Calculated properties

According to r2SCAN+rVV10, single nickel adatom on suspended monolayer SnS2 (1T polytype) without defects (TS for passing through the sheet) has an E_def(sheet) of 2.13 eV.